Compound; Case; Method; Remark; Principal ¹⁹³Ir hyperfine value (smallest in size) [MHz]; Principal ¹⁹³Ir hyperfine value (middle in size) [MHz]; Principal ¹⁹³Ir hyperfine value (largest in size) [MHz]
bixbyite diindium trioxide; Ir_In, charge +1, spin 1/2, on the In site with 6 O at a mean 2.18 Å, about Ci symmetry, nucleus: Ir with 6 O at 2.00 to 2.06 Å, part of the defect and with the most spin; DFT-HSE06; "transition-metal guests' couplings missed their lab check; much of the isotropic part may be the PAW potential's error; the PAW potential made test molecules' isotropic parts too large; the orbital term is left out, and may be large; the isotropic part lacks core polarization; in a test radical the isotropic part was over 25% off the all-electron value"; -46.0; -52.3; -120